Computed values

Compound & Space group & Case & experiment & Functional & Remark & Result \\
\hline
Fe3Co2Pd & Cmmm & (100) surface, 4.0 Å film & - & PBE & - & density of states N(E) averaged over approximately E_F ± 0.2 eV 0.887 states/eV per atom; near-E_F spin polarization -71.86 %; largest local spin magnetic moment μ_spin 3.058 Bohr magnetons \\
orthorhombic Mo₃Te₈W & Pmm2 & - & - & rev-vdW-DF2 & - & cell parameter a 3.535 Å; b lattice parameter 14.08 Å; c lattice constant 6.124 Å \\
CuIn2Al3O8 & P1 & Ga substituting for In (site 2 of 2), 1 in 4 & - & RPBE & doubtful & density of states N(E) averaged over approximately E_F ± 0.4 eV 0.034 states/eV per atom \\
hawleyite (cadmium sulfide) & - & (110) facet, 6.3 Å thick film & CdS (phase not stated): ionisation energy = 6.7 eV (single crystal, (110) face, 1x1 surface) & PBE0@PBE & - & ionization potential (IP) 6.94 eV \\
orthorhombic FeMnNi₂ & Pmmm & - & - & MACE-MPA-0 (machine-learned potential) & doubtful: it relaxed to a cell whose proportions differ from the given one's by over 8% & atomic volume 11.6 Å^3/atom \\
trigonal AuPd₂Sn₂ & P3m1 & (112̄0) facet, 6.7 Å thick film & - & PBEsol & - & nearest-neighbor distance averaged over all atoms 2.682 Å; slab thickness between the outermost nuclei 4.724 Å; shortest nearest-neighbor distance 2.626 Å \\
palladium ditelluride & - & (101̄0)-oriented film, around 10 angstroms thick, outermost tellurium swapped out for sulfur & - & LDA & - & density of states N(E) averaged over approximately E_F ± 0.2 eV 0.473 states/eV per atom \\
monoclinic Al₈As₇Sb & C2 & Pb-for-Al substitution (Pb_Al) (site 2 of 4), 1 of 16 replaced & - & r2SCANh & - & calculated widest gap in the density of states around E_F 0.886 eV; calculated energy of the lowest unoccupied state relative to the highest occupied state 0.360 eV; net magnetic moment of the simulation cell (spin only) 1 Bohr magnetons; largest local spin magnetic moment μ_spin 0.106 Bohr magnetons \\
orthorhombic cobalt monophosphide & Pnma & (100) facet, 7.5 Å thick film & - & LDA & doubtful: it includes the strain energy of another functional's geometry & surface energy σ 2.59 J/m^2 \\
orthorhombic Al₂AsGaSb₂ & Imm2 & - & - & PBE & - & atomic volume 27.9 Å^3/atom \\
hexagonal iron selenide & - & (101̄0) facet, 6.6 Å thick film & - & PBE & - & net magnetization 1.40 μB/atom \\
monoclinic AlIn₅N₆ & Cm & Hg-for-In substitution (Hg_In) (site 4 of 5), 1 of 15 replaced & - & revTPSS & doubtful: it includes the strain energy of another functional's geometry & ΔE_sub 3.26 eV \\
cubic Co₄CrTi & F4̄3m & - & - & PBE & - & density of states N(E) averaged over approximately E_F ± 0.4 eV 1.489 states/eV per atom; near-E_F spin polarization -10.36 %; largest local spin magnetic moment μ_spin 2.604 Bohr magnetons \\
Co3InSnS2 & R-3m & P substituting for Sn, 1 in 4 & - & PBEsol & - & ΔE_sub 0.79 eV \\
trigonal CHf₃N₂ & P3̄m1 & - & - & PBEsol & doubtful: it includes the strain energy of another functional's geometry & formation energy from the elements -1.80 eV/atom \\
cubic sulfur & Pm3̄m & (112̄0) facet, 12.5 Å thick film & - & PBEsol & - & density of states N(E) averaged over approximately E_F ± 0.2 eV 0.469 states/eV per atom \\